First-principles data

Compound & Symmetry & Case & Theory & Electron affinity (EA) [eV] \\
\hline
Hg2Zn3S2Te3 & Imm2 & (100) surface, 8.4 Å film & TASK & 3.9 \\